| crystal | space group | case | theory | remark | result |
|---|---|---|---|---|---|
| tetragonal tantalum germanide Ta$_5$Ge$_3$ | I4/mcm | - | AM05 | - | density of states N(E) averaged over approximately E$_F$ ± 0.4 eV 0.390 states/eV per atom |
| InB7N8 | P-6m2 | - | r²SCAN+D3(BJ) | doubtful | density of states N(E) averaged over approximately E$_F$ ± 0.4 eV 0.059 states/eV per atom |
| hexagonal magnesium cobalt silicide MgCo$_6$Si$_6$ | P6/mmm | same cell size and shape as MgCo$_6$Ge$_6$ | SCAN | - | density of states N(E) averaged over approximately E$_F$ ± 0.4 eV 0.461 states/eV per atom |
| trigonal tungsten molybdenum selenide W$_2$MoSe$_9$ | P$\bar{3}$m1 | - | SCAN | - | density of states N(E) averaged over approximately E$_F$ ± 0.4 eV 0.729 states/eV per atom |
| orthorhombic Co-Pd compound Co$_3$Pd | Imm2 | without spin polarization | PBE | - | density of states N(E) averaged over approximately E$_F$ ± 0.4 eV 2.561 states/eV per atom |
| tetragonal GeSi$_3$W$_2$ | I4$_1$md | uniaxially strained by +2% along [001] | r2SCAN | - | density of states N(E) averaged over approximately E$_F$ ± 0.4 eV 0.142 states/eV per atom; E$_{strained}$ − E$_{unstrained}$ 7.996 meV atom⁻¹; uniaxial stress σ (positive in tension) 9.022 GPa |
| monoclinic Ge$_3$Ni$_5$Pt$_3$Si$_5$ | Pm | (001) biaxial strain, ε$_∥$ = +1.5%, ε$_⊥$ = 0 | BLYP | - | density of states N(E) averaged over approximately E$_F$ ± 0.4 eV 0.307 states/eV per atom |
| orthorhombic hafnium niobium titanium oxide HfNbTi$_2$O$_8$ | Cmmm | - | WC | doubtful | density of states N(E) averaged over approximately E$_F$ ± 0.4 eV 0.347 states/eV per atom; DOS spin polarization near E$_F$ 37.10 % |
| orthorhombic AlB$_5$P$_6$ | Amm2 | - | LDA | - | density of states N(E) averaged over approximately E$_F$ ± 0.4 eV 0.066 states/eV per atom |
| trigonal C$_2$GeSn$_3$ | P3m1 | - | PBE | - | density of states N(E) averaged over approximately E$_F$ ± 0.4 eV 0.164 states/eV per atom |
| hexagonal WMo2ReS8 | P-6m2, No. 187 | - | vdW-DF-C09 | - | density of states N(E) averaged over approximately E$_F$ ± 0.4 eV 0.252 states/eV per atom |
| orthorhombic As$_3$Cu$_8$Sb | Amm2 | (010) biaxial strain, ε$_∥$ = +1%, ε$_⊥$ = 0 | PBEsol | - | density of states N(E) averaged over approximately E$_F$ ± 0.4 eV 0.321 states/eV per atom |